Task: estimate the PBE0-D3(BJ)/SMD//B3LYP-D4 with no outer waters result for the aqueous equilibrium [Ga(H2O)6]³⁺ + C2H6O2 ⇌ [Ga(C2H6O2)(H2O)4]³⁺ + 2 H2O (ligand, in any protonation state: ethylene glycol) (remark: the same calculation in ωB97M-V/SMD missed its lab check; the method's mean absolute error on like measurements is 8.8 log units).
Answer: log10 of the complex formation constant at 25 °C -0.7

Q: What does PBE0-D3(BJ)/SMD//B3LYP-D4 with 12 explicit outer waters give for NH2OH binding to [Ga(NH2OH)(H2O)5]³⁺ in water (giving [Ga(NH2OH)2(H2O)4]³⁺ + H2O) (ligand, in any protonation state: hydroxylamine) (remark: the same calculation in ωB97M-V/SMD missed its lab check; the method's mean absolute error on like measurements is 2.2 log units)?
A: The log10 of the complex formation constant at 25 °C is 6.6.

Task: estimate the LC-ωPBE-D3(BJ)/SMD//B3LYP-D4 with no outer waters result for [Co(H2O)6]^2+ + C7H6N2 <=> [Co(C7H6N2)(H2O)5]^2+ + H2O (aqueous) (ligand, in any protonation state: benzimidazole) (remark: the same calculation in ωB97M-V/SMD missed its lab check; the method's mean absolute error on like measurements is 8.8 log units).
Answer: log10 of the complex formation constant at 25 °C 3.1

Task: estimate the ωB97M-V/SMD//B3LYP-D4 with 12 explicit outer waters result for the reaction of [Sn(H2O)5]²⁺ with C2H4NO2⁻ in water to give [Sn(C2H4NO2)(H2O)2]⁺ and 3 H2O (ligand, in any protonation state: glycinate) (remark: this method missed its lab check; the method's mean absolute error on like measurements is 1.8 log units).
Answer: log10 of the complex formation constant at 25 °C 5.7 and Δ_rG⦵(25 °C) -32.7 kJ/mol

Q: What does PBE0-D3(BJ)/SMD//B3LYP-D4 with 12 explicit outer waters give for [Co(H2O)6]^2+ + NH2OH <=> [Co(NH2OH)(H2O)5]^2+ + H2O (aqueous) (ligand, in any protonation state: hydroxylamine) (remark: the same calculation in ωB97M-V/SMD missed its lab check; the method's mean absolute error on like measurements is 2.2 log units)?
A: The log10 of the complex formation constant at 25 °C is 5.0.

Q: What does r2SCAN-D4/SMD//B3LYP-D4 with 12 explicit outer waters give for the reaction of [Sr(H2O)9]²⁺ with C5H7O2⁻ in water to give [Sr(C5H7O2)(H2O)6]⁺ and 3 H2O (ligand, in any protonation state: acetylacetonate) (remark: the same calculation in ωB97M-V/SMD missed its lab check; the method's mean absolute error on like measurements is 1.9 log units)?
A: The log10 of the complex formation constant at 25 °C is 4.6.

Task: estimate the PBE0-D3(BJ)/SMD//B3LYP-D4 with 12 explicit outer waters result for the aqueous equilibrium [YF4(H2O)3]⁻ + F⁻ ⇌ [YF5(H2O)]²⁻ + 2 H2O (remark: the same calculation in ωB97M-V/SMD missed its lab check; the method's mean absolute error on like measurements is 2.2 log units).
Answer: log10 of the complex formation constant at 25 °C -1.1

Q: What does PBE0-D3(BJ)/SMD//B3LYP-D4 with no outer waters give for the formation of [Al(C6H4NO2)(H2O)4]²⁺ and 2 H2O from [Al(H2O)6]³⁺ and C6H4NO2⁻ in aqueous solution (ligand, in any protonation state: picolinate) (remark: the same calculation in ωB97M-V/SMD missed its lab check; the method's mean absolute error on like measurements is 8.8 log units)?
A: The log10 of the complex formation constant at 25 °C is 18.1.

Task: estimate the PBE0-D3(BJ)/SMD//B3LYP-D4 with 12 explicit outer waters result for the reaction [Pb(H2O)6]²⁺ + C2H6O7P2²⁻ ⇌ [Pb(C2H6O7P2)(H2O)3] + 3 H2O in aqueous solution (ligand, in any protonation state: 1-hydroxyethane-1,1-diphosphonate) (remark: the same calculation in ωB97M-V/SMD missed its lab check; the method's mean absolute error on like measurements is 2.2 log units).
Answer: log10 of the complex formation constant at 25 °C 8.1

Task: estimate the LC-ωPBE-D3(BJ)/SMD//B3LYP-D4 with no outer waters result for [Ga(H2O)6]3+ + I- = [GaI(H2O)5]2+ + H2O (aqueous) (remark: the same calculation in ωB97M-V/SMD missed its lab check; the method's mean absolute error on like measurements is 8.8 log units).
Answer: log10 of the complex formation constant at 25 °C 5.3

Task: estimate the ωB97M-V/SMD//B3LYP-D4 with 12 explicit outer waters result for the aqueous complexation of [Pt(H2O)4]²⁺ by C2H7NO yielding [Pt(C2H7NO)(H2O)2]²⁺ + 2 H2O (ligand, in any protonation state: ethanolamine) (remark: this method missed its lab check; the method's mean absolute error on like measurements is 1.8 log units).
Answer: log10 of the complex formation constant at 25 °C 13.5 and Δ_rG⦵(25 °C) -77.3 kJ/mol

Task: estimate the ωB97M-V/SMD//B3LYP-D4 with no outer waters result for [Mg(H2O)6]²⁺ + NO3⁻ = [Mg(NO3)(H2O)5]⁺ + H2O (aqueous) (ligand, in any protonation state: nitrate) (remark: this method missed its lab check; the method's mean absolute error on like measurements is 8.1 log units).
Answer: log10 of the complex formation constant at 25 °C 0.5 and Δ_rG⦵(25 °C) -2.8 kJ/mol

Q: What does ωB97M-V/C-PCM//B3LYP-D4 with no outer waters give for the aqueous complexation of [Mn(NH3)(H2O)6]²⁺ by NH3 yielding [Mn(NH3)2(H2O)4]²⁺ + 2 H2O (remark: the same calculation in ωB97M-V/SMD missed its lab check)?
A: The log10 of the complex formation constant at 25 °C is 6.8.

Q: What does r2SCAN-D4/SMD//B3LYP-D4 with no outer waters give for the aqueous equilibrium [Pd(H2O)4]²⁺ + SO4²⁻ ⇌ [Pd(SO4)(H2O)3] + H2O (ligand, in any protonation state: sulfate) (remark: the same calculation in ωB97M-V/SMD missed its lab check; the method's mean absolute error on like measurements is 8.8 log units)?
A: The log10 of the complex formation constant at 25 °C is 18.6.

Task: estimate the ωB97M-V/C-PCM//B3LYP-D4 with no outer waters result for the reaction [Ga(H2O)6]³⁺ + NO2⁻ ⇌ [Ga(NO2)(H2O)5]²⁺ + H2O in aqueous solution (ligand, in any protonation state: nitrite) (remark: the same calculation in ωB97M-V/SMD missed its lab check).
Answer: log10 of the complex formation constant at 25 °C 13.0

Q: What does PBE0-D3(BJ)/SMD//B3LYP-D4 with 12 explicit outer waters give for the complexation equilibrium [La(HO2)2(H2O)5]⁺ + HO2⁻ ⇄ [La(HO2)3(H2O)3] + 2 H2O in water (ligand, in any protonation state: peroxide) (remark: the same calculation in ωB97M-V/SMD missed its lab check; the method's mean absolute error on like measurements is 2.2 log units)?
A: The log10 of the complex formation constant at 25 °C is 2.8.